{"compound": "Fe2TiO5", "space_group": "Cmc21", "method": "revPBE", "largest local magnetic moment (spin contribution) [Bohr magnetons]": 3.964}
{"compound": "Rb3HgCr2Ge2", "space_group": "Pmmn", "method": "GGA-PBE", "largest local magnetic moment (spin contribution) [Bohr magnetons]": 3.760}